Simulation summary

A neutral gallium-on-aluminum antisite defect (site 3 of 5) in GaAl5P6 (P1, no. 1) (48-atom supercell, referenced to the pure elements) was studied in SevenNet-l3i5 (machine-learned potential), where its E_form equals 0.4 eV.
A neutral nitrogen interstitial in WC-type NbN (P-6m2, no. 187) (36-atom host supercell, N-rich regime) was studied in DFT-PBEsol, where its E_form equals 4.3 eV.
Within r2SCAN+rVV10, a neutral oxygen vacancy in cubic perovskite SrTiO3 (40-atom supercell, referenced to the pure elements) (remark: doubtful) is found to have an E_form of 6.1 eV.
Within SevenNet-l3i5 (machine-learned potential), a neutral Al vacancy (site 2 of 2) in Sc3InAl2N6 (P3m1) (48-atom cell, from the pure elements) is found to have an E_form of 6.0 eV.
Neutral hydrogen at an interstitial site in Hf2NbN3 (Immm, no. 71) (30-atom supercell, referenced to the pure elements) was studied in PET-OMat-S (machine-learned potential), where its E_form equals 1.6 eV.
Within AM05, a neutral O vacancy (site 4 of 4) in Al2AsPO8 (I-4) (24-atom cell, from the pure elements) (remark: doubtful: it includes the strain energy of another functional's geometry) is found to have an E_form of 2.7 eV.
A neutral selenium vacancy in a sheet of GeSSe (36-atom supercell, referenced to the pure elements) was studied in PBE+D3(BJ) (remark: doubtful: it includes the strain energy of another functional's geometry), where its E_form equals 0.0 eV.
Within Tersoff (force field), a neutral vacancy (site 2 of 2) in Ge-III (24-atom supercell, referenced to the pure elements) is found to have an E_form of 1.8 eV.
Within MACE-MPA-0 (machine-learned potential), a neutral titanium vacancy in ZrTiNbN3 (Imm2, no. 44) (30-atom supercell, referenced to the pure elements) is found to have an E_form of 2.6 eV.
A neutral silicon-on-tungsten antisite defect (next to 2 Ge and 8 Si) in ordered WGe0.75Si1.25 (Amm2, no. 38) (24-atom supercell, referenced to the pure elements) was studied in DFT-PBEsol, where its E_form equals 4.2 eV.
A neutral Si vacancy (next to 2 Si, 3 Ti and 4 Zr) in ZrTiSi2 (Pmn21) (32-atom cell, from the pure elements) was studied in DFT-PBE (remark: doubtful: it includes the strain energy of another functional's geometry), where its E_form equals 2.6 eV.
Within DFT-PBEsol, a neutral nitrogen vacancy (next to 1 In, 4 Sc and 1 Y) in YScInN3 (I4mm, no. 107) (30-atom supercell, referenced to the pure elements) is found to have an E_form of 2.5 eV.
Within DFT-r2SCAN, a neutral Li interstitial in TiO2 (Pnma) (24-atom cell, O-rich) (remark: doubtful: it includes the strain energy of another functional's geometry) is found to have an E_form of -1.2 eV.
Within SevenNet-0 (machine-learned potential), a neutral germanium interstitial in Hf4Ni4Si3Ge (P-43m, no. 215) (24-atom supercell, referenced to the pure elements) is found to have an E_form of 2.0 eV.
Within DFT-PBEsol, a neutral selenium vacancy (next to 2 Cd and 2 Zn) in Cd2ZnSe2Te (Cm, no. 8) (36-atom supercell, referenced to the pure elements) is found to have an E_form of 2.6 eV.
A neutral indium-on-phosphorus antisite defect (next to 1 Ga and 3 In) in CuPt-ordered In0.5Ga0.5P (28-atom supercell, referenced to the pure elements) was studied in SevenNet-l3i5 (machine-learned potential), where its E_form equals 1.8 eV.
A neutral Si interstitial in Ge5Si3 (Pmm2) (32-atom cell, Si-rich) was studied in DFT-PBEsol, where its E_form equals 3.4 eV.
A neutral sulfur-on-tellurium antisite defect in SrCaSTe (R3m, no. 160) (28-atom supercell, referenced to the pure elements) was studied in r2SCAN+D4 (remark: doubtful: it includes the strain energy of another functional's geometry), where its E_form equals -0.8 eV.
A neutral nitrogen vacancy in willemite-II Si3N4 (I-43d, no. 220) (28-atom host supercell, Si-rich regime) was studied in DFT-PBE (remark: doubtful: it includes the strain energy of another functional's geometry), where its E_form equals 3.5 eV.
Neutral hydrogen at an interstitial site in Si3Ge2Sn (P3m1, no. 156) (24-atom supercell, referenced to the pure elements) was studied in DFT-PBE (remark: doubtful: it includes the strain energy of another functional's geometry), where its E_form equals 1.3 eV.
A neutral cesium interstitial in CsNiCl3 (P63/mmc, no. 194) (30-atom supercell, referenced to the pure elements) was studied in DFT-PBEsol, where its E_form equals 0.3 eV.
Within MACE-MPA-0 (machine-learned potential), a neutral phosphorus vacancy in Al2NP (R3m, no. 160) (biaxial ε∥ = +0.75%, (0001) plane in the ordered lattice's basis, cell size 28 atoms, μi at pure-element values) is found to have an E_form of 2.0 eV.
Within DFT-PBEsol, a neutral S vacancy (next to 1 Hg and 3 Mg) in MgHgS2 (R3m) (28-atom cell, from the pure elements) is found to have an E_form of 2.5 eV.
Within DFT-PBEsol, a neutral gallium vacancy (next to 2 As and 2 P) in In2Ga3P2As3 (Cm, no. 8) (30-atom supercell, referenced to the pure elements) (remark: doubtful) is found to have an E_form of 3.5 eV.
Within DFT-r2SCAN, a neutral Ge vacancy in TiVGe2Si2 (F222) (36-atom cell, from the pure elements) is found to have an E_form of 1.2 eV.
A neutral hafnium interstitial in HfSSe (Pm, no. 6) (24-atom supercell, referenced to the pure elements) was studied in PET-OMat-S+D3(BJ) (machine-learned potential), where its E_form equals -1.5 eV.
Within SevenNet-l3i5 (machine-learned potential), a neutral indium interstitial in ordered In0.5Ga0.5N (R3m, no. 160) (28-atom supercell, referenced to the pure elements) is found to have an E_form of 4.9 eV.
Within DFT-r2SCAN, a neutral zirconium interstitial in ordered Hf0.5Zr0.5O2 (Pc, no. 7) (24-atom supercell, referenced to the pure elements) (remark: doubtful: it includes the strain energy of another functional's geometry) is found to have an E_form of 4.6 eV.
A neutral germanium vacancy in Li2GeTeO6 (R3, no. 146) (40-atom supercell, referenced to the pure elements) was studied in DFT-PBE, where its E_form equals 10.5 eV.
A neutral Ti vacancy in tetragonal PbTiO3 (P4mm) (30-atom cell, from the pure elements) was studied in DFT (LDA) (remark: doubtful: it includes the strain energy of another functional's geometry), where its E_form equals 12.2 eV.
Within DFT (LDA), a neutral aluminum vacancy (site 2 of 2) in Al4C3 (C2/m, no. 12) (28-atom supercell at +1.2% equibiaxial strain parallel to (11-20), Al-rich growth conditions) (remark: doubtful: it includes the strain energy of another functional's geometry) is found to have an E_form of 4.8 eV.
Within MACE-MPA-0+D3(BJ) (machine-learned potential), a neutral sulfur vacancy (6-fold site) in ordered Bi2S1.5Te1.5 (P-1, no. 2) (30-atom supercell, referenced to the pure elements) is found to have an E_form of 2.1 eV.